Compound, Case, Functional, Remark, Activation barrier from the adsorbed state [eV]
clean TiN (100) facet, "reaction [C2H5O]* + Mo(cht)(CO)3 → [C2H5O]Mo(cht)(CO)2* + CO (Mo(cht)(CO)3 = tricarbonyl(cycloheptatriene)molybdenum) at a full inhibitor layer of ethanol (bound by EtOH → C2H5O* + ½ H2; 6.7 per nm²), 1.78 nm² of surface per supercell", optB88-vdW//r2SCAN+rVV10, "not checked against measurements; from a constrained structure, not a true saddle; its electronic state is in doubt", 4.90